crystal  system  theory  aluminum–nitrogen bond length in the adsorbate [Å]  carbon–nitrogen bond length in the adsorbate [Å]
Al(N(CH3)2)3 adsorbed on Al/Sc-terminated Al3Sc(111) precovered with 7.9 Br per nm²  cell cross-section 2.03 nm^2  rev-vdW-DF2  1.79  1.45